Simulation summary

When thermal ALD of RuAl on Al-terminated RuAl(100) from Ru(CO)5, then AlH(CH3)2 (doses: 10 Pa for 2 s then 100 Pa for 10 s, with 5 s purges) is calculated with a mean-field microkinetic model on rev-vdW-DF2 (worse than guessing on published processes) (remark: this model missed its lab check; growth from the precursor alone may be false; the model has no sink for the precursor's carbon, so any that stays limits growth; some by-products' volatility is assumed; no growth of RuAl, with solid Al2O3 favoured; that may be false, as this functional puts deposition too far uphill; not yet steady), the net Al growth per cycle at 200 °C is 0.071 atoms/nm² and the net Ru growth per cycle at 200 °C is 0.00 atoms/nm². We ran PBEsol on the band of the Mo-O stretch of O bonded to Al and Mo (one mode per cell) at the reacting site after the step O-H* + MoF6 → O-MoF5* + HF on α-Al₂O₃(0001) (hydroxylated, bridging OH: 15.3 nm⁻²) (1.4 nm² supercell) (remark: not checked against measurements; the product may have lower forms; rough, from few k-points) and found that its absolute IR intensity A per cell (E ∥ surface, both directions summed) is 2.8 km/mol. When Ni_Al in α-aluminium trifluoride is calculated with DD-RSH-CAM (remark: less sure for a partly filled d or f shell; the host's gap may be too wide; this method missed its lab check), the (0/+) charge transition level above the VBM is 1.30 eV, the donor ionization energy (0/+) is 14.22 eV, the acceptor ionization energy (−/0) is 7.04 eV and the (−/0) charge transition level below the CBM is 8.48 eV. When a free-standing ZrO₂ slab (parent phase: polar orthorhombic Pca21, orientation: (011), cation layers: 8) (unpassivated film, in-plane lattice biaxially strained by -3%, c is the polar axis, surface names follow its pre-relaxation polarization) is calculated with one-shot HSE06 on r²SCAN+rVV10 orbitals and geometries (remark: not checked against measurements; the film left that phase as it relaxed, and what it became depends on the search; the k-mesh can miss a band edge), the ionisation energy EI on the P+ side is 6.71 eV, the IP on the negative side of the polarization is 6.69 eV, the electron affinity χ of the positively poled surface is 1.65 eV, the depth of the conduction band minimum below the vacuum level of the negative polar face is 1.63 eV and the theoretical band gap Eg (counting any surface states) is 5.1 eV. When a surface O atom (bonded to H and Si, and to Hf of the adsorbate; donating an H bond to Br; 0.3 Å below the adsorbate-free surface's top heavy atom) beside intact adsorbed HfBr4 on α-cristobalite SiO₂(101) surface with 4.9 single silanol groups per nm² (adsorbed at an areal density of 0.61/nm²) is calculated with PBEsol ΔSCF on r²SCAN+rVV10 geometries (remark: its lab check passed, but had no case like this), the O 1s XPS binding energy referred to the vacuum level of the surface before adsorption and calibrated to a single measured peak is 538.88 eV and the O 1s binding energy shift relative to the substrate peak is 0.93 eV. We ran CCSD(T)//PBE0-D3(BJ) on the gas-phase reaction Zr(NMe2)3(OEt) → Zr(NMe2)3(OH) + C2H4 (remark: not checked against measurements) and found that its ΔrH(298 K) is 60.1 kJ/mol. We ran r2SCAN on a Zn atom (with a share of the trapped electrons; neighbours O at 2.03, 2.04, 2.09 and 2.26 Å; nearest metal In at 2.64 Å; 1.91 Å from the defect) at an O vacancy (charge 0; the missing O was bonded to 1 In, 1 Ga and 2 Zn; nearest metals In at 1.7 Å, Zn at 1.9 Å, Zn at 2.1 Å, Ga at 2.6 Å and In at 3.3 Å) in glassy InGaZnO₄ (remark: a learned potential made the glass) and found that its s-electron gain inside the atomic sphere vs. the same atom with no defect is 0.05. When the reaction Hf(CH3)* + F* + CH4(g) → Hf(CH3)2* + HF(g) at a top Hf atom (originally bonded to 6 F) on amorphous-state HfF₄ (surface unit cell of 1.39 nm²) is calculated with ωB97M-V//r²SCAN+rVV10 (remark: not checked against measurements; one site of one small amorphous model), the reaction energy of the ligand uptake step is 2.40 eV. We ran PBEsol on the tetragonal P42/nmc phase of Hf₀.₅Zr₀.₅O₂ with Gd (6.25% of cation sites) and Ga (6.25% of cation sites), charge-balanced by vacancies on 3.12% of the O sublattice (stress-free, Hf₁₄Zr₁₄Gd₂Ga₂O₆₂ SQS supercell, one configuration) (remark: the same calculation in r2SCAN+rVV10 missed its lab check) and found that its relative energy with respect to the ferroelectric Pca2_1 phase is -20.9 meV per formula unit. We ran HSE06 on interstitial H diffusion in GaAs (gallium monoarsenide) (path: the lowest for long-range travel, charge -1) (remark: the same calculation in r2SCAN missed its lab check) and found that its ΔP_min, lowest principal value of the transition-state elastic dipole tensor less the orientational average of the ground-state one (P > 0 for expansion) is -6.2 eV, its second-largest eigenvalue of the migration dipole tensor P_sad − ⟨Pgs⟩, ground state averaged over its orientations, positive sign for dilation is -4.7 eV and its highest principal value of the activation elastic dipole tensor (saddle point minus orientation-averaged ground state, positive for expansion) is 10.7 eV. We ran B2GP-PLYP-D3(BJ)//ωB97X-D3(BJ) on the gas-phase dissociative ionization e⁻ + MoCpMe → MoMe + Cp⁺ + 2 e⁻ (remark: not checked against measurements) and found that its thermochemical threshold Eth(0 K) is 11.73 eV. When an O atom (bonded to 1 Ga and 3 Zn; 3.40 Å from the defect) at an O vacancy (charge 0; the missing O was bonded to 1 In and 2 Zn; nearest metals In at 1.8 Å, Zn at 1.8 Å, Zn at 2.2 Å, Zn at 2.8 Å and In at 3.4 Å) in amorphous multicomponent oxide with In, Ga and Zn cations in a mole ratio of 1:1:2 is calculated with HSE06 on r²SCAN geometries (remark: such values missed their lab check; a learned potential made the glass), the nuclear quadrupole coupling constant C_Q of ¹⁷O is 3.25 MHz. We ran r²SCAN-D4//ωB97X-D3(BJ) on the gas-phase ion-pair formation e⁻ + MnCp(NH2) → Mn(NH2)⁺ + Cp⁻ + e⁻ (remark: not checked against measurements) and found that its thermochemical threshold Eth(0 K) is 8.61 eV. We ran scalar-relativistic LDA on an isolated pair of neutral Hf atoms (lowest electronic state found, relative to the separate atoms) (remark: not checked against measurements; lacks spin-orbit coupling, which matters here) and found that its two-body interaction energy at 1.8 Å separation is 1.461 eV, its two-body interaction energy at 2 Å separation is -2.092 eV and its two-body interaction energy at 2.2 Å separation is -3.470 eV. We ran r²SCAN+rVV10 on Be-doped rock-salt MgO (1 Be replacing Mg in 16 formula units) (epitaxial (111) film at -1% misfit strain, monoclinic Cm) (remark: not checked against measurements) and found that its O character of the VBM is 0.98, its normalised weight w_O at the conduction band edge is 0.50, its normalised weight w_Mg at the conduction band edge is 0.43 and its normalised weight w_Be at the conduction band edge is 0.07. We ran PBE0-D3(BJ)//ωB97X-D3(BJ) on the gas-phase abstraction SiH2Cl2 + CF3 → SiHCl2 + CHF3 (remark: the same calculation in ωB97M-V missed its lab check on activation energies) and found that its Δ‡H at 298 K (doublet PES, referenced to separated reactants) is 7.6 kJ/mol. We ran r²SCAN+rVV10 on the removal of one surface atom as H2O(g) on initially bare C-type (bixbyite) Y₂O₃(111) after HF adsorption to a surface coverage of 3.1 per square nanometer (surface unit cell of 1.94 nm²) (remark: not checked against measurements; an upper bound) and found that its ΔE_removal at the most favorable site found, with any ligands drawn from the surface is 1.75 eV. When an O atom (bonded to 2 In, 1 Ga and 1 Zn; to 1 In, 1 Ga and 1 Zn without the defect; 3.45 Å from the defect) at interstitial H (charge +1; as a hydroxyl; nearest metals Ga at 2.4 Å, Zn at 2.5 Å, Ga at 2.5 Å, Ga at 2.8 Å and In at 2.9 Å) in amorphous In-Ga-Zn oxide (In:Ga:Zn = 2:2:1) is calculated with HSE06 on r²SCAN geometries (remark: such values missed their lab check; a learned potential made the glass; includes a lasting rearrangement of the glass), the nuclear quadrupole coupling constant C_Q of ¹⁷O is -1.84 MHz. When the Σ53 (950)[001] symmetric tilt grain boundary in fcc Cu is calculated with LAK + Landauer transport (remark: the same calculation in r2SCAN missed its lab check), the AR is 0.142 fΩ m², the mean reflection coefficient for electrons is 14.1 % and the Landauer conductance per unit area is 0.9940 ×10¹⁵ S/m². We ran r2SCAN on an O atom (neighbours Ga at 1.83 Å (which has 3 O), Ga at 2.01 Å (5 O), Ga at 2.01 Å (5 O); 2.84 Å from the defect) at an O vacancy (charge +1; the missing O was bonded to 1 Ga and 2 Zn; nearest metals Ga at 1.6 Å, Zn at 1.8 Å, Zn at 2.3 Å, Ga at 3.1 Å and Ga at 3.5 Å) in amorphous Ga-Zn oxide (Ga:Zn = 1:1) (remark: not checked against measurements; a learned potential made the glass; this form is never the stable one in HSE06) and found that its A_iso(¹⁷O) is -24.6 MHz, its principal value of A(¹⁷O) with the smallest magnitude is -14.6 MHz, its ¹⁷O hyperfine tensor eigenvalue of second-largest magnitude is -15.0 MHz and its principal value of A(¹⁷O) with the largest magnitude is -44.1 MHz. When interstitial C next to interstitial H in diamond cubic Si (Fd-3m) (charge +1, Cs symmetry, local vibrational mode: the 4th highest of 7) is calculated with r2SCAN, the harmonic vibrational frequency shift on substituting ¹³C for the defect's ¹²C is -20.7 cm^-1 and the ²⁸Si→³⁰Si isotope shift of the harmonic frequency for one Si atom 1.80 Å from the defect's C is -7.8 cm^-1. We ran r2SCAN on the Σ5 (790)/(11 -3 0)[001] asymmetric tilt grain boundary in bcc Ta and found that its shortest Ta-Ta contact is 2.64 angstrom. When an ordered monolayer of the thiol C12H23F3S (R-SH → RS* + ½ H2, R = 12,12,12-trifluorododecyl) on adsorbate-free Mo(110) surface (molecular coverage 3.58 nm⁻², 1 per periodic cell) is calculated with rev-vdW-DF2 (remark: not checked against measurements), the energy change per molecule on reaction of the gas with the uncoated surface (negative if energy is released) is -3.48 eV, the ΔE_rxn per unit area (vs uncoated surface + gas, negative if exothermic) is -12.5 eV/nm² and the work function Φ of the uncoated substrate is 4.82 eV. We ran r2SCAN on a Zn atom (bonded to 4 O at 1.90 to 2.06 Å) in amorphous In-Zn-O with In:Zn = 1:3 (pristine structure from quench run 1) (remark: such values missed their lab check; a learned potential made the glass) and found that its ⁶⁷Zn quadrupole coupling constant (C_Q) is 26.4 MHz and its asymmetry parameter of the nuclear quadrupole interaction is 0.47. When gaseous Pt(OH) (name: hydroxoplatinum) is calculated with binary-encounter-Bethe (BEB) theory on Hartree-Fock orbitals with an ωB97M-V threshold (remark: not checked against measurements; Hartree-Fock's electronic state may differ from DFT's), the σ_max (total electron-impact ionization) is 8.08 Å² and the peak position of the electron-impact ionization cross section is 81 eV. We ran r2SCAN on Va_N in AlN (aluminium nitride) (spin magnetic moments of 0 and 1 μB in charge states +1 and 0, respectively) (remark: such barriers missed their lab check, and real ones can be far lower) and found that its non-radiative electron-capture barrier by Marcus theory, starting from charge state +1 is 0.04 eV, its classical barrier for hole capture at charge state 0 (configuration-coordinate diagram) is 2.35 eV and its Eb (Marcus), hole capture, q = 0 is 1.94 eV. When the jump of one host Ni atom into a neighboring Ni vacancy in Al₃Ni₂ (P-3m1, No. 164) (jump vector (1, 1, 0) in fractional coordinates, jump length 4.01 Å) is calculated with LAK + a wind-force scattering model (remark: the same calculation in r2SCAN missed its lab check; its sign is often wrong in transition metals; the jump passes through an intermediate minimum), the wind effective charge–resistivity product K for current along the hop direction (negative if the atom is pushed with the electrons) is -389 μΩ cm. When a free-standing (111) film of 5 cation layers cut from polar orthorhombic (Pca21) HfO2 (polar axis c, 1×2 cell, with 1 × (O²⁻ added on the positive face and O²⁻ taken off on the negative face) per 90 Å² cell) is calculated with r²SCAN+rVV10 (remark: not checked against measurements), the bulk-referenced out-of-plane strain between cation planes 1 and 2 (labeled from the face with positive bound polarization charge) is 0.7 %, the bulk-referenced out-of-plane strain between cation planes 2 and 3 (labeled from the face with positive bound polarization charge) is -0.2 %, the bulk-referenced out-of-plane strain between cation planes 3 and 4 (labeled from the face with positive bound polarization charge) is 0.1 % and the bulk-referenced out-of-plane strain between cation planes 4 and 5 (labeled from the face with positive bound polarization charge) is 0.0 %. When gaseous Ir(CO)(CNMe) (name: carbonyl(methyl isocyanide)iridium) is calculated with ωB97M-V//ωB97X-D3(BJ), the Ir 5d component of the MO emptied upon vertical ionization is 49 %, the Ir 6s component of the MO emptied upon vertical ionization is 47 % and the √⟨r²⟩ of the orbital emptied upon vertical ionization is 1.5 angstrom. When OH adsorbed on Pt(111) (1.29 nm² surface supercell) is calculated with r²SCAN+rVV10//rev-vdW-DF2, the E_f per adsorbate at 17.1 nm⁻² (average, referenced to H₂O(g) and H₂(g)) is 0.67 eV. We ran r²SCAN-D4//ωB97X-D3(BJ) on the gas-phase dissociative electron attachment e⁻ + CHFClBr → CHFCl⁻ + Br (remark: not checked against measurements) and found that its thermochemical threshold Eth(0 K) is 1.71 eV. We ran HSE06 on Zn_In in Al₇InN₈ (Cm, No. 8) (ordered alloy) (remark: a charge may not be stable; a lower state may be missing; a further charge may be stable; not checked against measurements) and found that its most positive stable charge state is 1 e and its lowest stable defect charge state is -1 e.